{"compound": "beta-SiC", "system": "+3.6% [001]/[110] shear strain", "method": "Vashishta (force field)", "ΔE vs. the undeformed cell [meV/atom]": 5.718, "shear stress σ_s [GPa]": 4.907}
{"compound": "B1 SrSe", "system": "+1.5% strain along the [001] axis, no transverse cell relaxation", "method": "PET-OMAD-S (machine-learned potential)", "ΔE vs. the undeformed cell [meV/atom]": 1.897, "uniaxial stress (tension positive) [GPa]": 1.327}
{"compound": "L12 ScGa3", "system": "-2.25% biaxial strain parallel to (111)", "method": "PET-OMAD-S (machine-learned potential)", "ΔE vs. the undeformed cell [meV/atom]": 7.741, "mean biaxial stress (tension positive) [GPa]": -3.701}
{"compound": "BN", "space_group": "P-6m2", "system": "-4.5% biaxial strain parallel to (0001)", "method": "LDA", "ΔE vs. the undeformed cell [meV/atom]": 141.5, "mean biaxial stress (tension positive) [GPa]": -66.72}
{"compound": "half-Heusler LiAlSi", "system": "under biaxial strain of +2% in the (110) plane, other dimensions fixed", "method": "LDA", "ΔE vs. the undeformed cell [meV/atom]": 7.115, "mean biaxial stress (tension positive) [GPa]": 3.236}
{"compound": "zinc-blende CdTe", "system": "+3% biaxial strain parallel to (001)", "method": "GGA-PBE", "ΔE vs. the undeformed cell [meV/atom]": 7.284, "mean biaxial stress (tension positive) [GPa]": 1.047}
{"compound": "HfSiC2", "space_group": "R3m", "system": "+1% biaxial strain parallel to (0001)", "method": "LDA", "ΔE vs. the undeformed cell [meV/atom]": 2.680, "mean biaxial stress (tension positive) [GPa]": 3.370}
{"compound": "GeSiC2", "space_group": "P-6m2", "system": "under uniaxial strain of -2% in the [1-100] direction", "method": "PBE+D3", "ΔE vs. the undeformed cell [meV/atom]": 8.055, "uniaxial stress (tension positive) [GPa]": -8.150}